Simulation summary

Crystal & System & Method & Remark & Result \\
\hline
amorphous oxide of In and Zn in the atomic ratio 1:3 & O atom (bonded to 3 In and 2 Zn; to 2 In and 2 Zn without the defect; 3.94 Å from the defect) at interstitial H (charge +1; as a hydroxyl; nearest metals Zn at 2.3 Å, In at 2.5 Å, Zn at 2.7 Å, Zn at 2.7 Å and Zn at 2.8 Å) & LAK on r2SCAN geometries & such values missed their lab check; a learned potential made the glass; includes a lasting rearrangement of the glass & quadrupole coupling C_Q of ¹⁷O -1.40 MHz \\
amorphous Si3N4 with surface densities of 4.3 NH2 and 4.3 NH per nm² & reaction N-H* + MoOF4 → N-MoOF3* + HF at a full inhibitor layer of acetic acid (bound by AcOH + NH2* → C2H3O2* + NH3; 4.3 per nm²), 1.16 nm² of surface per supercell & r2SCAN+rVV10 & not checked against measurements; its edge-sharing tetrahedra may be unusually reactive; one patch of a glass that a learned potential made; the slab has a lower form & reaction energy (from the separated reactants to the adsorbed products) -0.72 eV; reaction energy (from the separated reactants to the separated products) -0.07 eV \\